r2SCAN run on A15 Nb3Pb finished: bulk modulus −V(∂P/∂V) = 162 GPa
r2SCAN run on LiYbPb (P-6m2, No. 187) finished: bulk modulus −V(∂P/∂V) = 38.4 GPa
r2SCAN run on BiCuPtS3 (P212121, No. 19) finished: bulk modulus −V(∂P/∂V) = 70.1 GPa
r2SCAN run on RbK2AuO2 (Pnnm, No. 58) finished: bulk modulus −V(∂P/∂V) = 25.2 GPa
r2SCAN+rVV10 run on Nb3Se4S2 (P3m1, No. 156) finished: bulk modulus −V(∂P/∂V) = 31.8 GPa
r2SCAN+rVV10 run on MgZnTe2 (Pmn21, No. 31) finished: bulk modulus −V(∂P/∂V) = 44.4 GPa
r2SCAN run on Al3TiN4 (Pm-3m, No. 221) finished: bulk modulus −V(∂P/∂V) = 272 GPa
r2SCAN run on Zn4O(AsO4)2 (P21/c, No. 14) finished: bulk modulus −V(∂P/∂V) = 104 GPa
r2SCAN run on V5Mo2Al2 (P-1, No. 2) finished: bulk modulus −V(∂P/∂V) = 158 GPa
r2SCAN+rVV10 run on YBi3Se6 (P21/m, No. 11) finished: bulk modulus −V(∂P/∂V) = 39.5 GPa
r2SCAN run on Co4N (Pm-3m) finished: bulk modulus −V(∂P/∂V) = 229 GPa
r2SCAN run on LaCuSnSe2S (Cmcm, No. 63) finished: bulk modulus −V(∂P/∂V) = 47.4 GPa
r2SCAN+rVV10 run on BaSr3Zr4Se12 (Pm) finished: bulk modulus −V(∂P/∂V) = 51.3 GPa
r2SCAN run on Ti4AuSbN2 (P-6m2, No. 187) finished: bulk modulus −V(∂P/∂V) = 163 GPa
r2SCAN run on BiGaSnO5 (C2/c, No. 15) finished: bulk modulus −V(∂P/∂V) = 107 GPa
r2SCAN+rVV10 run on BaCaGeS4 (P21/m, No. 11) finished: bulk modulus −V(∂P/∂V) = 39.1 GPa
r2SCAN run on ScZr4In (Cmmm, No. 65) finished: bulk modulus −V(∂P/∂V) = 83.4 GPa